When RhAg₂Cu₂Al₅ intermetallic (#8) is calculated with SevenNet-l3i5 (machine-learned potential), the bulk modulus is 109 GPa.